Pt6Be2Al7 (C2/m) by r2SCAN meta-GGA => ρ 9.94 g cm⁻³, decomposition energy ΔE_d (compound minus competing phases) 92 meV atom⁻¹, atomization energy per atom 5.36 eV per atom, DOS at the Fermi level 0.25 per eV per atom
FeNiSi2 (P21, #4) by r2SCAN meta-GGA => ρ 6.55 g cm⁻³, decomposition energy ΔE_d (compound minus competing phases) 8 meV atom⁻¹, DOS at the Fermi level 0.30 per eV per atom
sodium ferrate(V) (P21, #4) by GGA-PBE => ρ 2.58 g cm⁻³, decomposition energy ΔE_d (compound minus competing phases) -15 meV atom⁻¹, atomization energy per atom 4.02 eV per atom
Zn4MnS5 (P3m1) by r2SCAN meta-GGA => ρ 3.97 g cm⁻³, decomposition energy ΔE_d (compound minus competing phases) 9 meV atom⁻¹, atomization energy per atom 3.39 eV per atom
Rb3TlSn4 (Ama2) by GGA-PBE => ρ 4.31 g cm⁻³, atomization energy per atom 2.36 eV per atom
orthorhombic perovskite lanthanum manganite by r2SCAN+U => ρ 6.62 g cm⁻³, DOS at the Fermi level 0.09 per eV per atom [experimental value: density = 6.84 g/cm³]
AcNi2Sn2 (P21/m), no spin by r2SCAN meta-GGA => ρ 9.07 g cm⁻³, atomization energy per atom 4.41 eV per atom, DOS at the Fermi level 0.626 per eV per atom
PbGeO3 (R-3) by GGA-PBE => ρ 6.05 g cm⁻³, decomposition energy ΔE_d (compound minus competing phases) 20 meV atom⁻¹, atomization energy per atom 4.68 eV per atom [experimental value: PbGeO3 (phase not stated): density = 6.54 g/cm³ (single crystal)]
NbOsSb (F-43m) by GGA-PBE => ρ 11.13 g cm⁻³, decomposition energy ΔE_d (compound minus competing phases) -48 meV atom⁻¹, atomization energy per atom 6.28 eV per atom
Ti2VO5 (Cmcm, #63) by r2SCAN+U => ρ 4.06 g cm⁻³, decomposition energy ΔE_d (compound minus competing phases) 32 meV atom⁻¹, DOS at the Fermi level 0.21 per eV per atom
BaCdOS (P63mc, #186) by r2SCAN meta-GGA => ρ 5.17 g cm⁻³, atomization energy per atom 4.12 eV per atom
Mn3TiO6 (R3, #146) by r2SCAN+rVV10 => ρ 5.10 g cm⁻³, decomposition energy ΔE_d (compound minus competing phases) 68 meV atom⁻¹, atomization energy per atom 5.67 eV per atom